DFT results

formula  symmetry  functional  mean atomic volume [Å³ per atom]
CoFeN  P4mm  DFT (r2SCAN)  9.8
GdPt2Cd5  Amm2  DFT (r2SCAN)  21.3